B4Ba4CaLiO28Si8 in Fmm2 by GGA-PBEsol -> energy of formation -2.9 eV per atom
Al2MnNi(110) slab in P4/mmm by r²SCAN -> work function 4.6 eV
CaO6SnTi2 in Pmc21 by r²SCAN -> bulk modulus 122 GPa
CaO4Y2 in Fd-3m by G0W0 with spin-orbit coupling -> calculated band gap 6.5 eV